Simulation summary

| Formula | Space group | System | Theory | Remark | Highest-frequency Γ mode without LO–TO splitting [cm⁻¹] | measured |
|---|---|---|---|---|---|---|
| AlCu2Si | Fm-3m, No. 225 | - | DFT-PBEsol | without LO-TO splitting | 242 | - |
| rock-salt lead selenide | Fm-3m, No. 225 | (110) in-plane biaxial strain of +2.4% | DFT-PBEsol | without LO-TO splitting | 54 | unstrained PbSe (NaCl type, Fm-3m): zone-centre TO phonon = 44 cm⁻¹ (77 K) |
| Pt2SnS4Se2 | P3m1, No. 156 | -1.5% uniaxial deformation along [1-100] | HSE06+D3(BJ) | without LO-TO splitting | 360 | - |
| AlGa2ScSb4 | C2/m, No. 12 | - | DFT-r2SCAN | without LO-TO splitting | 224 | - |
| dimolybdenum nitride | P-31m, No. 162 | - | DFT-HSE06 | without LO-TO splitting | 640 | - |
| PtTiSi | F-43m, No. 216 | - | DFT-r2SCAN | without LO-TO splitting | 295 | - |
| VTiB2 | Amm2 | at 10 GPa | DFT-r2SCAN | without LO-TO splitting | 822 | - |
| Zn2STe | R3m, No. 160 | applied [0001]–[1-100] shear of +5.4% | Stillinger-Weber (force field) | without LO-TO splitting | 452 | - |
| ScGeSbTe4 | R3m, No. 160 | (0001) in-plane biaxial strain of +3% | r2SCAN+rVV10 | without LO-TO splitting | 227 | - |
| InKSe | Cmcm, No. 63 | - | DFT-PBEsol | without LO-TO splitting | 186 | - |
| RhV | P2/m, No. 10 | - | PET-OMat-S (machine-learned potential) | without LO-TO splitting | 281 | - |
| Co2MoNb3 | Fmm2, No. 42 | - | DFT-PBEsol | without LO-TO splitting | 334 | - |